Calculated properties

Within HSE06 + Boltzmann transport with a constant mean free path, α-Ti in P63/mmc (r2SCAN structure) (remark: the same calculation in r2SCAN missed its lab check; the lattice has imaginary phonons at 295 K in one or more functionals) is found to have a n_H(295 K) from the magnitude of the mean Hall coefficient of 4.29 ×10²² cm⁻³ and a Hall mobility per nm of mean free path at 295 K of 1.09 cm²/(V s).

arsenopyrite-type cobalt diantimonide (r²SCAN geometry, b < a < c setting) was studied in r2SCAN + Boltzmann transport with a constant mean free path (remark: not checked against measurements), where its transverse ordinary magnetoresistance Δρ/ρ_0 (three-axis mean, B × mean free path = 100 T·nm) equals 2.9 %, its transverse ordinary magnetoresistance Δρ/ρ_0 (three-axis mean, B × mean free path = 1000 T·nm) equals 140 %, its orbital contribution to the longitudinal magnetoresistance at Bλ = 100 T nm, averaged over x, y and z equals 0.89 % and its orbital contribution to the longitudinal magnetoresistance at Bλ = 1000 T nm, averaged over x, y and z equals 19 %.

Within PBEsol on HSE06 geometries, Ni_{Si} in 4H-silicon carbide (4H polytype, charge -1, spin 3/2, on the hexagonal site of Si, about C3v symmetry, nucleus: Si with 4 C at 1.88 to 1.89 Å, 6.17 Å from the atom with the most spin, mean of 3 alike) is found to have a Voronoi spin population of the atom of 0.004 electrons.

An O atom (bonded to 1 In, 1 Ga and 2 Zn; 2.39 Å from the defect) at an O vacancy holding one H (charge +1; as H on metal; the missing O was bonded to 1 In, 2 Ga and 1 Zn; nearest metals Zn at 2.0 Å, Ga at 2.2 Å, In at 2.3 Å, Zn at 3.3 Å and Ga at 3.4 Å) in a-InGaZnO4 was studied in HSE06 on r2SCAN geometries (remark: such values missed their lab check; a learned potential made the glass; includes a lasting rearrangement of the glass), where its ¹⁷O quadrupole coupling constant (C_Q) equals 3.80 MHz.

an isolated neutral Ge–Bi atom pair (head-on approach along the lowest potential curve found, at the stated c.m. energy) was studied in scalar-relativistic MP2 (remark: not checked against measurements), where its internuclear separation at closest approach for E = 300 eV equals 0.940 Å.

Within r2SCAN+rVV10//rev-vdW-DF2, the H-elimination step cyclo[CH(CH2CH3)CH2CH2CH2CH2]* → cyclo[C(CH2CH3)CH2CH2CH2CH2]* + H* on an Ir(211) slab (remark: not checked against measurements) is found to have an energy of reaction with all species adsorbed separately of -0.80 eV.

Zr–N bond breaking by OH⁻(aq) in the ZrF3-NHZr(OH)3 cluster model of an oxidized Zr nitride surface (hydrolysis reaction, 3 additional explicit waters, etchant concentration 1 mol/L) was studied in ωB97M-V/SMD//B3LYP-D4 (remark: this method missed its lab check; the metal has fewer neighbors than in many solids, so may react far more easily than its film; the metal may hold too few waters; ωB97M-V's barriers on metals are below measured ones; forms with a further bridge, which can be much lower, were left out), where its gas-phase electronic contribution to the activation free energy at 25 °C equals 57.2 kJ mol⁻¹, its solvation contribution to the Gibbs free energy of activation (implicit solvent, 25 °C) equals 1.2 kJ mol⁻¹, its zero-point component ΔE_ZPE of the Gibbs activation energy at 25 °C equals -11.0 kJ mol⁻¹, its thermal enthalpy contribution to ΔG‡ at 25 °C equals 2.6 kJ mol⁻¹ and its −TΔS contribution to ΔG‡ at 25 °C equals -5.8 kJ mol⁻¹.

Within ωB97M-V/SMD//B3LYP-D4, the aqueous cleavage of the In-O bond of In(OH)2(H2O)-OGa(OH)2(H2O) (a cluster model of an oxide of In, Ga, Zn or Sn, such as IGZO or ITO) by H2O2 (keeping its O-O bond) (3 additional explicit waters, etchant concentration 1 mol/L, via initial coordination of the entering group to the metal) (remark: this method missed its lab check; the metal has fewer neighbors than in many solids, so may react far more easily than its film; the metal may hold too few waters; ωB97M-V's barriers on metals are below measured ones; forms with a further bridge, which can be much lower, were left out) is found to have a Gibbs energy of activation at 25 °C taken as the largest increase from the reactants or any preceding minimum of 43.4 kJ mol⁻¹ and a common logarithm of the transition-state theory (TST) rate per bond per second in 1 molar etchant at 25 °C of 5.2.

Be_{Al} in B3 aluminum arsenide was studied in r2SCAN with HSE06 band edges (remark: this method missed its lab check), where its highest stable charge q equals 0.00 e and its lowest stable net charge equals -1 e.

the 180° domain wall on (10-10) in wurtzite Zn0.917Cd0.083O (the zigzag inversion boundary IDB*, one random arrangement of 216 sites) was studied in r2SCAN+rVV10, where its mean Zn bond length in the bulk-like region of a domain equals 1.970 Å, its mean Cd bond length in the bulk-like region of a domain equals 2.166 Å, its Zn mean bond length (domain wall) equals 1.968 Å and its Cd mean bond length (domain wall) equals 2.172 Å.

Within PBEsol + a Boltzmann size-effect model, cubic LuGa3 in Pm-3m, no. 221 (single-crystalline, specularity parameter p = 0, average over crystal orientations) (remark: not checked against measurements; its bulk resistivity comes from a calculation that missed its lab check) is found to have a thin-film resistivity at 295 K and 5 nm thickness of 20.5 μΩ·cm, a thin-film resistivity at 295 K and 10 nm thickness of 16.1 μΩ·cm, a thin-film resistivity at 295 K and 20 nm thickness of 13.8 μΩ·cm and a thin-film resistivity at 295 K and 50 nm thickness of 12.4 μΩ·cm.

An O atom (bonded to 2 Ga and 1 Zn at 1.83 to 1.98 Å) in amorphous 1:3:2 indium-gallium-zinc oxide (quenched structure 5, no defects) was studied in r²SCAN (remark: such values missed their lab check; a learned potential made the glass), where its ¹⁷O quadrupole coupling constant (C_Q) equals 5.16 MHz and its EFG asymmetry parameter η equals 0.63.

An In atom (bonded to 5 O; 2.76 Å from the defect) at an O vacancy holding one H (charge -1; as H on metal; the missing O was bonded to 3 In and 1 Zn; nearest metals Zn at 1.7 Å, In at 2.1 Å, In at 2.4 Å, In at 2.5 Å and In at 3.5 Å) in amorphous In-Ga-Zn oxide (In:Ga:Zn = 3:1:2) was studied in HSE06 on r2SCAN geometries (remark: such values missed their lab check, which had only other elements; a learned potential made the glass; it may ionize in a larger cell; metals trap two of the electrons, and in HSE06 such forms are almost never as stable as charge +1), where its QCC C_Q for In-115 equals -252 MHz.

Within HSE06-D3(BJ)//r2SCAN+rVV10, the reaction O-H* + Mo(NtBu)2(NMe2)2 → O-Mo(NtBu)2(NMe2)* + HNMe2 (Mo(NtBu)2(NMe2)2 = bis(tert-butylimido)bis(dimethylamido)molybdenum) at a full inhibitor layer of acetic acid (bound by AcOH + OH* → C2H3O2* + H2O; 3.4 per nm²) on amorphous SiO2 with 4.1 OH per 100 Å² of surface (1.45 nm² surface unit cell) (remark: not checked against measurements; one patch of a glass that a learned potential made; the slab has a lower form) is found to have a reaction energy to the adsorbed products, relative to the separated reactants of -0.12 eV.

Within r2SCAN-D4//ωB97X-D3(BJ), dissociative ionization of gas-phase RuI(CO)3 by electron impact to give Ru(CO)3⁺ + I + 2e⁻ (remark: not checked against measurements) is found to have a thermochemical onset at 0 K of 10.16 eV.

Within HSE06, a vacancy of Al next to a vacancy of O in rhombohedral LaAlO3 in R-3c (in its lowest form at each charge) (remark: rough, as the host's stress is far from linear; not checked against measurements) is found to have a defect relaxation volume in charge state -2 at E_F = E_VBM of 5.1 Å3 and a V_rel (q = -2, E_F = CBM) of 8.0 Å3.

The reaction [C2H3O2]* + Ru(tmm)(CO)3 → [C2H3O2]Ru(tmm)(CO)2* + CO (Ru(tmm)(CO)3 = tricarbonyl(trimethylenemethane)ruthenium) at a full inhibitor layer of acetic acid (bound by AcOH → C2H3O2* + ½ H2; 7.6 per nm²), less one molecule per cell, on pristine Ru(0001) (10 Pa gas pressure, 1.57 nm² cell) was studied in transition-state theory on rev-vdW-DF2//r2SCAN+rVV10 (remark: not checked against measurements; an unconfirmed saddle; with estimated vibrations), where its log10 of the surface reaction rate constant relative to the adsorbed state, k in s⁻¹, T = 250 °C equals -9.4.

Within scalar-relativistic r2SCAN, an isolated neutral Sc–Ag atom pair (lowest electronic state found, relative to the separated-atom limit) (remark: not checked against measurements) is found to have an interaction energy at a separation of 1.2 Å of 51.83 eV, an interaction energy at a separation of 1.3 Å of 33.60 eV, an interaction energy at a separation of 1.4 Å of 21.66 eV, an interaction energy at a separation of 1.5 Å of 13.79 eV, an interaction energy at a separation of 1.6 Å of 8.614 eV and an interaction energy at a separation of 1.8 Å of 2.929 eV.

gaseous SCl2 (name: sulfur dichloride) was studied in PBE0-D3(BJ)//ωB97X-D3(BJ) (remark: not checked against measurements), where its IE_v equals 9.44 eV, its E(neutral) − E(anion) with both at the neutral equilibrium geometry equals 0.42 eV and its anion vertical detachment energy equals 3.59 eV.

Within LC-ωPBE-D3(BJ)/SMD//B3LYP-D4 with no outer waters, the aqueous conversion of [Ge(HO2)2(OH)2(H2O)] (trigonal bipyramidal, singlet, ligand bound by 2 O, protonated at O ×2) to [Ge(HO2)2(OH)2] (tetrahedral, singlet, ligand bound by 2 O, protonated at O ×2) (balanced by liquid water; ligand, in any protonation state: peroxide) (remark: not checked against measurements) is found to have a standard free energy change ΔG° at 25 °C of -14.0 kJ mol⁻¹.

a free-standing Hf0.5Zr0.5O2 slab (parent phase: tetragonal P42/nmc, orientation: (110), cation layers: 6) (1 NH3 adsorbed on each side of the slab per 26 Å² cell, Hf and Zr on alternating planes, indexed to a 3.6 × 3.6 × 5.2 Å bulk cell) was studied in LDA on r2SCAN+rVV10 geometries (remark: not checked against measurements; it may have no barrier to the lower form; sensitive to the arrangement of H; only metastable), where its absolute electrostatic potential energy difference between the vacuum regions on either side of the slab equals 0.00 eV.

A C atom (bonded to H, 2 C and Co; one of 5 alike) of intact adsorbed CoCp(CO)2 on clean (0001) face of Al2O3 in the alpha phase (adsorption density 0.73 nm⁻²) was studied in HSE06 ΔSCF on r2SCAN+rVV10 geometries (remark: not checked against measurements), where its core-level C 1s binding-energy shift (relative to C bonded to H, 2 C and Co in gaseous CoCp(CO)2) equals -0.11 eV.

Within B3LYP-D4/C-PCM, the first intermediate in the aqueous cleavage of the Si-O bond of SiF3-OSi(NH2)3 (a cluster model of silicon oxynitride) by HF2⁻ (3 further explicit waters, etchant at 1 mol/L, associative path; at this point: adduct) is found to have a Si–O(leaving group) distance of 1.656 Å.

CCN* → CN* + C* on Ru/Si-terminated RuSi(110) (CsCl structure) was studied in rev-vdW-DF2 (remark: not checked against measurements), where its energy of reaction with all species adsorbed separately equals 0.26 eV.